Crystal	Case	Theory	Remark	(+3/0) thermodynamic transition level above the valence band edge [eV]
interstitially incorporated Ti in amorphous HfAl2O5	ground-state site in each structural model, averaged over models	r2SCAN+rVV10 on r2SCAN geometries	not checked against measurements; a learned potential made the glass; an electronic state is unsure	3.70